Simulation summary

* 1T-HfSe2 [P-3m1], +3% biaxial strain in the (0001) plane: LDA lowest optical phonon frequency at Γ (imaginary shown as negative) 96.46 1/cm